DFT results

4-layer WSe2 slab in the AbA CaC AcA CaC stacking configuration, stacking sequence read from the bottom up, capital letters denote anions
functional: r2SCAN+rVV10
separation of the closest atomic planes of layers 1 and 2 (numbered bottom to top): 3.273 angstrom
separation of the closest atomic planes of layers 2 and 3 (numbered bottom to top): 3.256 angstrom
separation of the closest atomic planes of layers 3 and 4 (numbered bottom to top): 3.260 angstrom

5-layer stack of MoS2 in AbA BcB CaC AcA CbC stacking, stacking sequence read from the bottom up, capital letters denote anions
functional: rev-vdW-DF2
remark: not checked against measurements
separation of the closest atomic planes of layers 1 and 2 (numbered bottom to top): 3.018 angstrom
separation of the closest atomic planes of layers 2 and 3 (numbered bottom to top): 3.017 angstrom
separation of the closest atomic planes of layers 3 and 4 (numbered bottom to top): 3.041 angstrom
separation of the closest atomic planes of layers 4 and 5 (numbered bottom to top): 3.019 angstrom

5-layer stack of BN in Ab Ca Bc Cb Ba stacking, stacking sequence read from the bottom up, capital letters denote anions
functional: r2SCAN+rVV10
separation of the closest atomic planes of layers 1 and 2 (numbered bottom to top): 3.277 angstrom
separation of the closest atomic planes of layers 2 and 3 (numbered bottom to top): 3.261 angstrom
separation of the closest atomic planes of layers 3 and 4 (numbered bottom to top): 3.269 angstrom
separation of the closest atomic planes of layers 4 and 5 (numbered bottom to top): 3.275 angstrom

5-layer stack of WS2 in AbA BcB CaC AcA CbC stacking, stacking sequence read from the bottom up, capital letters denote anions
functional: r2SCAN+rVV10
separation of the closest atomic planes of layers 1 and 2 (numbered bottom to top): 3.129 angstrom
separation of the closest atomic planes of layers 2 and 3 (numbered bottom to top): 3.119 angstrom
separation of the closest atomic planes of layers 3 and 4 (numbered bottom to top): 3.128 angstrom
separation of the closest atomic planes of layers 4 and 5 (numbered bottom to top): 3.130 angstrom